Simulation summary

Q: What does spin-polarised G₀W₀@r2SCAN give for cubic CoCl (cobalt(I) chloride) [#225] (start: r²SCAN)?
A: The margin from the conduction edge up to the lowest empty d level by G0W0 from r2SCAN is 1.27 eV.

Task: estimate the spin-polarised G₀W₀@r2SCAN result for CrO(OH) [Pmn21].
Answer: margin from the conduction edge up to the lowest empty d level by G0W0 from r2SCAN 0.00 eV